Simulation summary

Compound, Symmetry, Theory, Remark, Result
tetragonal LaTeF, #129, GGA-PBEsol, -, hole effective mass m_h* harmonically averaged over directions 0.379 m₀; isotropic shear modulus μ (Hill approximation) 38.37 GPa; E_VRH 98.51 GPa; total-energy difference E − E_P63/mmc 25.07 meV per atom; Poisson's ratio ν_H in the Hill approximation 0.284
rhombohedral AsSeBr, #160, DFT-LDA, -, hole effective mass m_h* harmonically averaged over directions 0.580 m₀
cubic CuLi2As, #216, r2SCAN meta-GGA, -, hole effective mass m_h* harmonically averaged over directions 0.181 m₀
monoclinic Cd2Ag2Ba2S5, #12, r2SCAN meta-GGA, -, hole effective mass m_h* harmonically averaged over directions 0.530 m₀; maximum phonon frequency at Γ (simulation cell) 305.5 1/cm
rhombohedral mercury(II) hexafluorosilicate (HgSiF6), #148, HSE06 hybrid DFT, doubtful, hole effective mass m_h* harmonically averaged over directions 2.838 m₀
trigonal Ag2SrSe2, #164, SCAN, -, hole effective mass m_h* harmonically averaged over directions 0.296 m₀
monoclinic Zn2MgRbKSe4, #8, r2SCAN meta-GGA, doubtful, hole effective mass m_h* harmonically averaged over directions 1.125 m₀
CsScSe2, P-3m1, DFT-LDA, -, hole effective mass m_h* harmonically averaged over directions 0.360 m₀
monoclinic AsSeI, #11, TASK, doubtful, hole effective mass m_h* harmonically averaged over directions 1.046 m₀
monoclinic PbThCs2SeS3, #6, HSE06 hybrid DFT, doubtful, hole effective mass m_h* harmonically averaged over directions 0.513 m₀
monoclinic Cu3AuO2, #3, r2SCAN meta-GGA, -, hole effective mass m_h* harmonically averaged over directions 0.422 m₀
rhombohedral CoLuH6, #166, TPSS, doubtful: the cell may not be fully relaxed, hole effective mass m_h* harmonically averaged over directions 0.288 m₀
monoclinic Sn2CaBaTe4, #10, mBEEF, -, hole effective mass m_h* harmonically averaged over directions 0.285 m₀
Sc2S2Te, Immm, DFT-LDA, -, hole effective mass m_h* harmonically averaged over directions 0.261 m₀
monoclinic magnesium niobate (MgNb2O6), #12, r2SCAN meta-GGA, -, hole effective mass m_h* harmonically averaged over directions 2.385 m₀
tetragonal Al2GaIn2N5, #119, DFT-LDA, -, hole effective mass m_h* harmonically averaged over directions 0.370 m₀